| crystal | space group | system | functional | remark | result |
|---|---|---|---|---|---|
| Cl on O's site in amorphous InGaZnO4 | - | at an O site originally bonded to Zn at 1.97 Å, In at 2.06 Å, In at 2.20 Å, In at 2.21 Å | DD-PBE0 | a learned potential made the glass; not checked against measurements; one site in one model | Fermi level, counted upwards from the conduction band minimum, at which the ion takes two electrons and parts into a neutral O vacancy and a distant ion (charge +1) -0.48 eV |
| rhombohedral LaAlO3 | R-3c | Hf on Al's site next to a vacancy of Al, charge -2, atom: O with 1 Hf at 1.96 Å and 4 La at 2.36 to 2.96 Å, 1.9 Å from the defect | HSE06 ΔSCF on r2SCAN geometries | such values missed their lab check | core-level O 1s binding-energy shift (relative to the perfect crystal) -0.79 eV |
| amorphous phase of In-Ga-Zn-O with 5:1:6 cation stoichiometry | - | O atom (bonded to 4 Zn at 1.94 to 2.00 Å), quenched, defect-free, sample ID 6 | HSE06 on r2SCAN geometries | such values missed their lab check; a learned potential made the glass | quadrupole coupling C_Q of ¹⁷O -2.09 MHz |
| clausthalite (PbSe) | - | In on the Pb site (In_{Pb}) | DD-RSH-CAM | - | distance from the In atom to its nearest neighbour, Se (charge +1) 2.78 Å; displacement of the In atom from the lattice site (charge +1) 0.02 Å |